Simulation summary

NiAg3Cu4 (Cm, #8) | PBEsol (remark: doubtful) | spin polarization P close to the Fermi level -4.34 % | highest spin moment of any atom 0.082 μ_B